First-principles data

| compound | space group | system | theory | remark | result |
|---|---|---|---|---|---|
| Hf₆MoAl | I4/mmm, no. 139 | (100) face, 4.5 Å slab | HSEsol | - | theoretical electronic band gap 0.00 eV |
| RbNaZnS2 | C2/c | - | PET-MAD-S 1.6+D3(BJ) (machine-learned potential) | - | heat of formation -1.30 eV atom⁻¹ |
| BTeS | P1̄, no. 2 | - | HSE06+D3 | - | conduction-band effective mass 0.42 mₑ |
| PuH₃ | P3̄m1, no. 164 | Hf atom occupying a Pu lattice site (Hf_Pu), 1 out of 12 | HSE | - | electronic DOS in a window of about ±0.4 eV centered on the Fermi energy 0.040 states/eV per atom; spin polarization ratio near the Fermi energy -0.71 %; total spin magnetic moment of the cell 4.879 Bohr magnetons; largest single-site spin moment (m_max) 4.131 Bohr magnetons |
| Nb₂MnPd | P4/mmm, no. 123 | - | HSE | - | theoretical electronic band gap 0.00 eV |
| BaSrRu₂Ir₂O₁₂ | C2, no. 5 | - | r²SCAN | doubtful | mean bond length at the Sr site for 6-fold coordination 2.598 Å; mean bond length at the Ba site for 6-fold coordination 2.643 Å |
| BaCuO₂ | P3₁21, no. 152 | neutral Ba vacancy (V_Ba), 36-atom simulation cell, with respect to the elemental phases | HSE | doubtful: it includes the strain energy of another functional's geometry | formation enthalpy 5.98 eV |
| CrGe₂F₆ | P1̄, no. 2 | 2D form, number of layers: 1 | HSE | - | CBM depth below vacuum 1.46 eV |
| TaSnSe₂ | P6₃/mmc, no. 194 | (112̄0) face, 5.1 Å slab | HSE | - | electron work function 4.72 eV |
| kotulskite (PdTe) | P63/mmc | - | r2SCAN+SOC | - | electronic DOS in a window of about ±0.4 eV centered on the Fermi energy 0.507 states/eV per atom |
| TiNi2Al5 | I4/mmm | (100) surface, 3.9 Å film | r²SCAN | - | electron work function 4.44 eV |
| Ni3CuSn3 | Cm | - | r²SCAN | - | average volume per atom 16.3 Å³/atom |
| double perovskite Sr₂InReO₆ | - | (010) face, 11.5 Å slab | HSE | - | specific surface energy 1.22 J m⁻² |
| PtSi2 | Pnnm | - | r2SCAN+rVV10+SOC | - | electronic DOS in a window of about ±0.4 eV centered on the Fermi energy 0.299 states/eV per atom |
| Co2Al5 | P63/mmc | Sb substituting for Al (next to 6 Al and 6 Co), 1 in 20 | r2SCAN+SOC | doubtful: the average over energy may be far from the value at the Fermi level itself, and can even change the other way | electronic DOS in a window of about ±0.4 eV centered on the Fermi energy 0.302 states/eV per atom |
| CaPd₂Ga₃ | P6/mmm, no. 191 | neutral Pd vacancy (V_Pd), 36-atom supercell | r2SCAN+D3(BJ)-ATM | - | electronic DOS in a window of about ±0.4 eV centered on the Fermi energy 0.406 states/eV per atom |
| BaCu₄As₂ | R3̄m, no. 166 | (101̄0) face, 3.6 Å slab | GGA-PBEsol | - | electronic DOS in a window of about ±0.2 eV centered on the Fermi energy 0.407 states/eV per atom |
| PdV₂Te₆ | - | W atom occupying a vanadium lattice site (W_V) in a sheet, 1 out of 6 | GGA-PBEsol | - | substitutional energy 0.68 eV |
| ZrNiSi | P4/nmm, no. 129 | - | PET-OMat-S (machine-learned potential) | - | average volume per atom 15.3 Å³/atom |
| B-type Sc2O3 | C2/m | Cd substituting for Sc (site 2 of 3), 1 in 18 | TASK | - | total spin magnetic moment of the cell 0.991 Bohr magnetons; largest single-site spin moment (m_max) 0.206 Bohr magnetons |
| Cu2HgIn2S5 | P1 | Al substituting for In (site 1 of 2), 1 in 8 | LC-ωPBE+SOC | - | theoretical largest eigenvalue gap in the neighborhood of the Fermi level 5.709 eV; theoretical energy separation between the highest filled and lowest empty states 5.709 eV |
| TlMnVCl₆ | P312, no. 149 | (112̄0) face, 6.3 Å slab | GGA-PBEsol | - | CBM depth below vacuum 5.05 eV |
| Zr₂AuZn | P4/mmm, no. 123 | neutral Zn vacancy (V_Zn), 32-atom supercell | HSE | - | electronic DOS in a window of about ±0.4 eV centered on the Fermi energy 0.783 states/eV per atom |
| SrGaN | P4/nmm, no. 129 | (100) face, 9.4 Å slab | WC | doubtful: it includes the strain energy of another functional's geometry | specific surface energy 1.02 J m⁻² |